DFT results

Crystal & Functional & Remark & Standard deviation over sites of the Fermi level, counted upwards from the conduction band minimum, at which the ion takes two electrons and parts into a neutral O vacancy and a distant ion (charge +1) [eV] \\
\hline
Cl on O's site in amorphous InGaZnO4 (cooled at 3 K/ps) & HSE & a learned potential made the glass; not checked against measurements; some of the neutral vacancies are shallow in r2SCAN, and may ionise in a larger cell & 0.23 \\